Calculated properties

FeCoTe2 (P-4m2) was studied in rev-vdW-DF2, where its bulk modulus B equals 39 GPa.
Within DFT-LDA, Si$_{5}$C$_{3}$Ge$_{2}$ (Cm, no. 8) is found to have a V/N of 13 A^3/atom.
Within vdW-DF-cx, a sheet of WMoS3Se (Cm) (2 layers) (remark: doubtful) is found to have an ionization potential of 5.6 eV.
Cl substituting for Se in Mo2S3Se (Pmm2) (1 in 4) was studied in DFT-LDA (remark: doubtful), where its total spin moment per cell equals 0.061 μB and its maximum local spin moment equals 0.020 μB.